Simulation summary

| compound | case | theory | remark | ¹⁷O quadrupolar coupling constant C_Q [MHz] |
|---|---|---|---|---|
| low-density a-InGaZnO₄ (ρ = 5.53 g/cm³) | O atom (bonded to 1 Ga and 2 Zn; 3.11 Å from the defect) at an O vacancy holding one H (charge +1; as H on metal; the missing O was bonded to 1 In and 2 Zn; nearest metals Zn at 1.5 Å, Zn at 1.6 Å, In at 2.5 Å, Ga at 2.9 Å and Zn at 3.4 Å) | LAK on r2SCAN geometries | such values missed their lab check; a learned potential made the glass | 4.30 |